Simulation summary

Crystal & Space group & Case & Functional & Strain component in the direction normal to (11-20) [%] \\
\hline
Al6P2AsSb3 & P3m1, #156 & +1.5% (11-20) biaxial strain & r2SCAN meta-GGA & -0.843 \\
2H-GaP & - & +0.5% (11-20) biaxial strain & r2SCAN meta-GGA & -0.249 \\
In4GaP3Sb2 & R3m, #160 & +1.6% (11-20) biaxial strain & r2SCAN meta-GGA & -1.115 \\
Nb2CuCS2 & P3m1, #156 & -1% (11-20) biaxial strain & r2SCAN meta-GGA & 0.807 \\